Simulation summary

Ni₃ZnSi₂ (P6/mmm), neutral antisite Zn on the Si sublattice (Zn_Si), 36-atom supercell, referenced to the pure elements by r2SCAN meta-GGA => E_form 1.0 eV